Simulation summary

DFT (r2SCAN) gives CaFeC$_2$ (calcium iron carbide) (Amm2) an E$_{form}$ of -0.06 eV/atom. DFT (r2SCAN) predicts that Sc$_3$MoN$_5$ (scandium molybdenum nitride) (P$\bar{1}$) has a net magnetization of 0.00 μB/atom. DFT (r2SCAN) gives K$_2$Nb$_3$SbO$_{11}$ (C2/c) a calculated smallest direct band-gap energy E$_g$,dir of 3.12 eV. hybrid DFT (HSE06) predicts that Sc$_3$MoN$_4$ (scandium molybdenum nitride) (C2) has a calculated bandgap of 0.78 eV. r²SCAN+rVV10 predicts that RbTiTe$_2$ (rubidium titanium telluride) (R$\bar{3}$m) (remark: the magnetic order is undecided) has a largest atom-resolved magnetic moment of 0.95 μB, a μ_0M_s of 0.09 T, a magnitude of the spin polarization at the Fermi level of 100 % and an energy change from FM to the most stable non-FM ordering of 0.0 meV per magnetic atom. r²SCAN+rVV10 predicts that Cd$_2$AlAsS$_2$ (R3m) has a cell volume per atom of 24.1 Å3/atom. DFT (r2SCAN) gives the (121) surface plane of ThMn$_4$C$_4$ (thorium manganese carbide) (I4/m) a surface formation energy of 1.68 J m-2. r²SCAN+U gives MnVO$_3$ (manganese vanadium oxide) (Cmcm) a net magnetization of 1.20 μB/atom. DFT (r2SCAN) predicts that Li3La2V4O12 (P42/mmc) has an E$_{form}$ of -2.87 eV/atom. r²SCAN+U predicts that In$_2$MoO$_5$ (indium molybdenum oxide) (P1) (remark: the magnetic order is undecided) has a net magnetization of 0.25 μB/atom. r²SCAN+U, with Gd³⁺ and U = 5 eV gives Gd$_3$Y$_{13}$O$_{23}$ (gadolinium yttrium oxide) (P1) (U: 5, valence: 3) a r2SCAN+U bandgap with 4f electrons treated as valence of 1.02 eV. hybrid DFT (HSE06) predicts that ZrGeO4 (I41/a) has a calculated smallest direct band-gap energy E$_g$,dir of 5.93 eV.